Computed values

compound, symmetry, system, functional, remark, result
TiNbRe2, #225, -, r2SCAN meta-GGA, -, calculated E_gap 0.00 eV
Th2Ge, #140, -, isotropic Eliashberg theory in PBEsol, -, superconducting critical temperature T_c from the isotropic Eliashberg equations 0.0 K
Na2TlBi, #225, -, HSE06 hybrid DFT, -, calculated direct band gap 0.43 eV
KAg2PS4, #121, "gap: HSE06, wavelength: 1064, thickness: 500", "r²SCAN with independent particles and HSE06's gap, where absorption reaches 1 per μm", "by direct transitions alone, 1.15 eV above the indirect gap", optical absorption edge taken at α = 1 μm⁻¹ 3.44 eV
Tl3OBr, #221, -, r²SCAN+rVV10, -, volume 27.9 A^3/atom
YB6, #221, -, r2SCAN meta-GGA, -, volume 9.8 A^3/atom
SrHgSeS, #8, -, r²SCANh, -, formation energy -1.31 eV atom⁻¹
Ta3B2, #127, -, r2SCAN meta-GGA, -, magnetic moment 0.00 μ_B/atom